{"formula": "Cl5PSr4", "sg": "Immm", "xc": "r²SCAN+rVV10", "electrons per atom (filled shells, P 3p)": 5.0, "band centre from the valence band top (filled shells, P 3p) [eV]": -0.50, "electrons per atom (filled shells, Cl 3p)": 5.8, "band centre from the valence band top (filled shells, Cl 3p) [eV]": -4.32}
{"formula": "InP2S3Y6", "sg": "C2/m", "xc": "r²SCAN", "electrons per atom (filled shells, Y 4d)": 2.0, "electrons per atom (filled shells, In 5s)": 1.2, "band centre from the Fermi level (filled shells, In 5s) [eV]": -5.59, "electrons per atom (filled shells, In 5p)": 2.4, "band centre from the Fermi level (filled shells, In 5p) [eV]": -1.24, "electrons per atom (filled shells, P 3p)": 4.0}
{"formula": "Cs2F2O5U2", "sg": "C2/m", "xc": "r²SCAN+U", "electrons per atom (filled shells, Cs 5p)": 5.9, "band centre from the valence band top (filled shells, Cs 5p) [eV]": -7.57, "electrons per atom (filled shells, U 6d)": 1.6, "band centre from the valence band top (filled shells, U 6d) [eV]": -3.90, "electrons per atom (filled shells, U 5f)": 2.5, "band centre from the valence band top (filled shells, U 5f) [eV]": -1.60}
{"formula": "Ca2P3Rh3", "sg": "Pmmn", "xc": "r²SCAN", "electrons per atom (filled shells, Rh 4d)": 8.4, "band centre from the Fermi level (filled shells, Rh 4d) [eV]": -3.17, "electrons per atom (filled shells, P 3p)": 3.8, "band centre from the Fermi level (filled shells, P 3p) [eV]": -4.63}
{"formula": "Pd15AuIn4", "sg": "P4/mmm", "xc": "r²SCAN", "electrons per atom (filled shells, Pd 4d)": 9.4, "band centre from the Fermi level (filled shells, Pd 4d) [eV]": -2.45, "electrons per atom (filled shells, Au 5d)": 9.7, "band centre from the Fermi level (filled shells, Au 5d) [eV]": -4.21, "electrons per atom (filled shells, In 5s)": 1.1, "band centre from the Fermi level (filled shells, In 5s) [eV]": -6.11}
{"formula": "CuF6GaNi", "sg": "P-31c", "xc": "r²SCAN+U", "electrons per atom (filled shells, Cu 3d)": 9.9, "band centre from the valence band top (filled shells, Cu 3d) [eV]": -0.36, "electrons per atom (filled shells, Ni 3d)": 8.2, "band centre from the valence band top (filled shells, Ni 3d) [eV]": -5.57, "electrons per atom (filled shells, Ga 4s)": 0.4, "band centre from the valence band top (filled shells, Ga 4s) [eV]": -10.34}
{"formula": "As2Sn3Te6", "sg": "P-3", "xc": "r²SCAN+rVV10", "electrons per atom (filled shells, As 4p)": 3.1, "band centre from the Fermi level (filled shells, As 4p) [eV]": -4.68, "electrons per atom (filled shells, Te 5s)": 1.8, "band centre from the Fermi level (filled shells, Te 5s) [eV]": -11.79, "electrons per atom (filled shells, Te 5p)": 4.2, "band centre from the Fermi level (filled shells, Te 5p) [eV]": -3.30}
{"formula": "Pt8SbZn2", "sg": "C2/m", "xc": "r²SCAN", "electrons per atom (filled shells, Pt 5d)": 9.1, "band centre from the Fermi level (filled shells, Pt 5d) [eV]": -3.25, "electrons per atom (filled shells, Zn 3d)": 10, "band centre from the Fermi level (filled shells, Zn 3d) [eV]": -7.24, "electrons per atom (filled shells, Sb 5s)": 1.6, "band centre from the Fermi level (filled shells, Sb 5s) [eV]": -10.60}